Calculations on SiH<sub>2</sub>* → SiH* + H* on Si/Ti-terminated Ti<sub>5</sub>Si<sub>3</sub>(0001) with harmonic transition-state theory on RPBE//rev-vdW-DF2 (remark: the program warned about an electronic state; the barrier may be too low, as DFT didn't follow the whole path) yield a decadic logarithm of the forward rate coefficient in s⁻¹ at 200 °C of 10.3, a decadic logarithm of the forward rate coefficient in s⁻¹ at 300 °C of 10.9, a decadic logarithm of the forward rate coefficient in s⁻¹ at 400 °C of 11.3 and a log10(k<sub>rev</sub>/s⁻¹) at 300 °C, per site at unit coverages of 3.6.

With harmonic transition-state theory on rev-vdW-DF2, we obtain for SiCl<sub>4</sub>* → SiCl<sub>3</sub>* + Cl* on I-precovered, Si-terminated tetragonal MoSi<sub>2</sub>(112) (5.6 I/nm²) (1.24 nm² cell) (remark: this method missed its lab check on clean surfaces' barriers; the surface itself rearranges; the barrier may be too high, as the path starts above the reactants' lowest state; the layer rearranges into a higher form than its reference, and a lower one may exist; the search may have missed a lower arrangement of the layer; may be too fast, as any rise to the separated fragments isn't counted) a decadic logarithm of the forward rate coefficient in s⁻¹ at 200 °C of -10.6, a decadic logarithm of the forward rate coefficient in s⁻¹ at 300 °C of -6.6 and a decadic logarithm of the forward rate coefficient in s⁻¹ at 400 °C of -3.9.

With harmonic transition-state theory on optB88-vdW//rev-vdW-DF2, we obtain for the reaction CH3CH2I* → CH3CHI* + H* on W(110) (remark: the same calculation in rev-vdW-DF2 missed its lab check on barriers; the path may rise further; only an estimate, as no saddle converged; a reactant or product has no intact minimum; further bonds break past the saddle) a decadic logarithm of the forward rate coefficient in s⁻¹ at 200 °C of 10.7, a decadic logarithm of the forward rate coefficient in s⁻¹ at 300 °C of 10.9, a decadic logarithm of the forward rate coefficient in s⁻¹ at 400 °C of 11.0 and a log₁₀ of the surface reaction probability per collision from the gas phase at 300 °C of 0.0.

With harmonic transition-state theory on r2SCAN+rVV10//rev-vdW-DF2, we obtain for the reaction AlH3(N(CH3)3)* → AlH3* + N(CH3)3* on Mo(110) precovered with 2.3 (Cp) per nm² (1.75 nm² cell) (remark: the same calculation in rev-vdW-DF2 missed its lab check on clean surfaces' barriers; it may split as it lands; may be too fast, as any rise to the separated fragments isn't counted) a decadic logarithm of the forward rate coefficient in s⁻¹ at 200 °C of 2.4, a decadic logarithm of the forward rate coefficient in s⁻¹ at 300 °C of 4.4 and a decadic logarithm of the forward rate coefficient in s⁻¹ at 400 °C of 5.8.

Calculations on the reaction NiCl* → Ni* + Cl* on Ni/Si-terminated NiSi(010) (axes b < a < c) with harmonic transition-state theory on RPBE//rev-vdW-DF2 (remark: the saddle has no imaginary mode on a rigid slab; the saddle is mainly another motion than the bond's breaking) yield a decadic logarithm of the forward rate coefficient in s⁻¹ at 200 °C of 11.0, a decadic logarithm of the forward rate coefficient in s⁻¹ at 300 °C of 11.2, a decadic logarithm of the forward rate coefficient in s⁻¹ at 400 °C of 11.4 and a log10(k<sub>rev</sub>/s⁻¹) at 300 °C, per site at unit coverages of 9.6.

With harmonic transition-state theory on r2SCAN+rVV10//rev-vdW-DF2, we obtain for the reaction Hf(N(CH3)2)3(NH3)* → Hf(HN(CH3)2)(N(CH3)2)2(NH2)* on Hf/N-terminated HfN(100) (remark: the same calculation in rev-vdW-DF2 missed its lab check on barriers) a decadic logarithm of the forward rate coefficient in s⁻¹ at 200 °C of 4.7, a decadic logarithm of the forward rate coefficient in s⁻¹ at 300 °C of 6.3, a decadic logarithm of the forward rate coefficient in s⁻¹ at 400 °C of 7.4 and a lg(k<sub>rev</sub>/s⁻¹) at 300 °C of 0.6.

Calculations on CH<sub>3</sub>N(CH<sub>3</sub>)CH<sub>2</sub>CHN(CH<sub>3</sub>)CH<sub>3</sub>(ads) → CH<sub>3</sub>N(CH<sub>3</sub>)CH<sub>2</sub>CH(ads) + N(CH<sub>3</sub>)<sub>2</sub>(ads) on mixed-terminated (Co/Si) CoSi<sub>2</sub>(110) with harmonic transition-state theory on RPBE//rev-vdW-DF2 yield a decadic logarithm of the forward rate coefficient in s⁻¹ at 200 °C of 5.1, a decadic logarithm of the forward rate coefficient in s⁻¹ at 300 °C of 6.6, a decadic logarithm of the forward rate coefficient in s⁻¹ at 400 °C of 7.7 and a log10(k<sub>rev</sub>/s⁻¹) at 300 °C, per site at unit coverages of -2.8.

With harmonic transition-state theory on optB88-vdW//rev-vdW-DF2, we obtain for CH<sub>3</sub>CH(CH<sub>3</sub>)NCHCH<sub>3</sub>* dissociating to CH<sub>3</sub>CH(CH<sub>3</sub>)NCCH<sub>3</sub>* + H* on Al/Cu-terminated η2-CuAl(001) (b < c < a) (remark: the same calculation in rev-vdW-DF2 missed its lab check on barriers) a decadic logarithm of the forward rate coefficient in s⁻¹ at 200 °C of 10.0, a decadic logarithm of the forward rate coefficient in s⁻¹ at 300 °C of 10.6, a decadic logarithm of the forward rate coefficient in s⁻¹ at 400 °C of 11.0, a log10(k<sub>rev</sub>/s⁻¹) at 300 °C, per site at unit coverages of 9.2 and a log₁₀ of the surface reaction probability per collision from the gas phase at 300 °C of 0.0.